Computed values

compound	symmetry	system	method	remark	result
Mg₂La₂Sb₂N	No. 139	-	DFT (r2SCAN)	-	enthalpy of formation -1.2 eV/atom
NbRh	No. 123	indium substituting for niobium (In_{Nb}), substituted fraction x = 1/16	DFT (r2SCAN)	-	a 2.861 Å; c-axis length 3.832 Å; average of the 12 shortest interatomic distances from the doping site 2.839 Å; atomic volume change ΔΩ/Ω_0 0.358 %
Pt₂NiCu₉(0001)	No. 164	film thickness 12.5 Å	DFT (LDA)	doubtful: the k-mesh, or the interpolation on it, may be too coarse	work function φ 5.3 eV
NbCo₄Al₅	No. 123	-	DFT (r2SCAN)	-	enthalpy of formation -0.5 eV/atom
Sr₂CuP₂O₈(001)	No. 12	film thickness 12.6 Å	hybrid DFT (HSE06)	not the ground state	maximum atom-resolved spin moment 0.767 Bohr magnetons
Ba4Ta2O9	P63/m	Pb substituting for Ta, 1 in 4	DFT (r2SCAN)	-	computed widest DOS gap near the Fermi level E_F 3.320 eV; computed HOMO-LUMO energy gap ΔE_HL 0.000 eV
HgZnSSe(010)	No. 6	film thickness 6.0 Å	DFT-PBEsol	-	E_vac − E_VBM 5.8 eV
V₇Mo₂(100)	No. 12	film thickness 4.5 Å	hybrid DFT (HSE06)	-	work function φ 3.6 eV
TiGaAl	No. 141	neutral titanium-on-gallium antisite (Ti_{Ga}), 24-atom host supercell	DFT (LDA)	-	D(E) averaged from about 0.4 eV below to about 0.4 eV above E_F 0.540 states/eV per atom
Hf3NbRh12	Im-3m	-	PET-OMAD-S (machine-learned potential)	-	mean atomic volume 15 Å³/atom
Cu₃SbS₄	No. 31	rhodium substituting for copper (Rh_{Cu}) (site 2 of 2), substituted fraction x = 1/12	r2SCAN+SOC	doubtful: the average over energy may be far from the value at the Fermi level itself, and can even change the other way	D(E) averaged from about 0.4 eV below to about 0.4 eV above E_F 0.362 states/eV per atom
SrGeP₂O₈	No. 12	-	DFT (r2SCAN)	-	a 7.851 Å; b 5.091 Å; c-axis length 7.349 Å